DFT results

We ran r²SCAN+rVV10 on the reaction Si3H8(g) + H* → Si2H5* + SiH4(g) (exchange with a surface group; the molecule's Si atom gives one of its own H atoms to the leaving group, and takes the surface's) at a surface Ge atom on H-covered Ge(001)-2×1 (2.56 nm² cell) and found that its Si-Ge bond length of the newly formed bond in the product is 2.39 angstrom and its Si-H bond length of the newly formed bond in the product is 1.49 angstrom.